Calculated properties

PbGeSi4N8 (I-4) by DFT-PBE -> harmonic mean of the directional hole effective masses 1.484 m_e
ordered Ba0.5Ca0.5HfO3 (P4/mmm) by DFT-PBEsol (remark: doubtful) -> harmonic mean of the directional hole effective masses 1.247 m_e
fluorite O2Ti by DFT (LDA) -> harmonic mean of the directional hole effective masses 0.577 m_e [observed: O2Ti (anatase, I41/amd): hole mass = 0.8 m_e]
Hf3N8Si3 (P-6) by DFT-PBE -> harmonic mean of the directional hole effective masses 3.336 m_e
ordered AlP0.5As0.5 (R3m) by DFT-PBEsol -> harmonic mean of the directional hole effective masses 0.305 m_e, Hill shear modulus 42.49 GPa, Young's modulus E in the Hill approximation 108.1 GPa, C11 144.2 GPa, C12 51.16 GPa
LaO6Y3 (Cm) by DFT (LDA) -> harmonic mean of the directional hole effective masses 0.991 m_e
CuI (P3m1) by r²SCAN+D3(BJ) -> harmonic mean of the directional hole effective masses 0.723 m_e [observed: CuI (γ, F-43m): hole mass = 1.4 m_e]
HfZr3S8 (Pm) by DFT-PBE (remark: doubtful) -> harmonic mean of the directional hole effective masses 0.576 m_e
LuNbO4 (P-4m2) by PBE+rVV10L -> harmonic mean of the directional hole effective masses 1.485 m_e
MgO3Si (C2/m), (001)-plane biaxial strain: +3% by DFT-PBE -> harmonic mean of the directional hole effective masses 2.901 m_e
Pb2SSe (P4/nmm), +1.5% biaxial strain in the (001) plane, other dimensions held by DFT-PBEsol (remark: doubtful: the gap is so narrow that the bands may be inverted) -> harmonic mean of the directional hole effective masses 0.115 m_e
Mn2ZrTiO6 (R3) by DFT-PBE (remark: doubtful) -> harmonic mean of the directional hole effective masses 3.805 m_e
CdGa2O4 (I-4), at 4 GPa by DFT-PBEsol -> harmonic mean of the directional hole effective masses 0.747 m_e
GeHf3O8 (C2), +2.25% shear strain between [001] and [010] by WC (remark: doubtful) -> harmonic mean of the directional hole effective masses 1.994 m_e
CuH2KO2 (C2), at p = 5 GPa by PW91 (remark: doubtful) -> harmonic mean of the directional hole effective masses 3.760 m_e
ordered Ga0.8Al0.2P0.2As0.8 (Cm), (001)-plane biaxial strain: +1.5% by DFT-PBE -> harmonic mean of the directional hole effective masses 0.141 m_e
K2NbO6Sb (Pm), strained +3% in shear between [100] and [010] by r²SCAN+rVV10 (remark: doubtful) -> harmonic mean of the directional hole effective masses 1.264 m_e
ordered BaZr0.5Ti0.5O3 (Amm2), -1% uniaxial strain parallel to [100] by LDA+U -> harmonic mean of the directional hole effective masses 1.323 m_e
thorianite (O2Th), (001)-plane biaxial strain: -2% by PBEsol+D3(BJ)-ATM (remark: doubtful) -> harmonic mean of the directional hole effective masses 1.147 m_e
Hf2N4Sn (Imma) by GLLB-SC -> harmonic mean of the directional hole effective masses 0.700 m_e
ordered W0.75Mo0.25S1.5Se0.5 (P3m1), +1.5% uniaxial strain parallel to [11-20] by PBE+D3(BJ) -> harmonic mean of the directional hole effective masses 0.694 m_e, E(ε) − E(0) 2.529 meV atom⁻¹, σ_uniaxial (tensile > 0) 3.138 GPa
ordered Sn0.25Si0.75O2 (Immm) by DFT-PBE -> harmonic mean of the directional hole effective masses 1.371 m_e
MgPbSeTe (R3m) by DFT-PBEsol -> harmonic mean of the directional hole effective masses 0.274 m_e
InO9P3 (Cc) by PBE+D3(BJ) (remark: doubtful) -> harmonic mean of the directional hole effective masses 3.601 m_e